DFT results

1. bare W(110), one impact of a neutral 75 eV Ar atom, incident along the normal, aimed at a point 0.1 Å from the middle of the widest gap between the top atoms, on a line that passes 1.57 Å from W at the top and 1.73 Å from W at the top, slab at 0 K: r2SCAN molecular dynamics (remark: one trajectory, not a mean) kinetic energy of the retained atoms at the end of the 705 fs run 15.57 eV, final ΔE_pot (t = 705 fs) 22.36 eV, cumulative energy removed by heat-bath damping at the end of the run (t = 705 fs) 33.24 eV
2. rearranged form of amorphous Si3N4 with NH2 and NH, one impact of a neutral 25 eV H atom, incident along the normal, on a line that passes 1.12 Å from N 4.2 Å below the top and 0.41 Å from Si 5.2 Å below the top, slab at 0 K: r2SCAN molecular dynamics (remark: the slab is thin for this impact; one trajectory, not a mean; a learned potential made the glass) kinetic energy of the retained atoms at the end of the 94 fs run 1.20 eV, final ΔE_pot (t = 94 fs) 1.15 eV, cumulative energy removed by heat-bath damping at the end of the run (t = 94 fs) 1.09 eV
3. Si(100)-(2×1), with one Cl on each dimer atom, after 6.8 exchanges per nm² of Cl for F, one impact of a neutral 25 eV Ar atom, incident along the normal, on a line that passes 1.31 Å from Si 2.5 Å below the top and 0.63 Å from Si 3.8 Å below the top, slab at 0 K: r2SCAN molecular dynamics (remark: one trajectory, not a mean) kinetic energy of the retained atoms at the end of the 565 fs run 4.23 eV, final ΔE_pot (t = 565 fs) 11.60 eV, cumulative energy removed by heat-bath damping at the end of the run (t = 565 fs) 9.23 eV